Computed values

According to DFT-PBEsol, Cd4HgSeTe4 in Imm2 has a bulk modulus B_0 of 43 GPa.
At the DFT-r2SCAN level, Cs4Pd2Te3Se in Pm shows a bulk modulus B_0 of 24 GPa.